Computed values

With HSEsol, we obtain for Cs16Ag8LaSc7Br48 (Fm-3m, cubic) a calculated E_gap of 4.0 eV.
Calculations on Cu16MgCd7Si8S32 (Cm) with HSE yield a mass density of 4.11 g/cm³ and an energy relative to the most stable decomposition products of 0 meV per atom.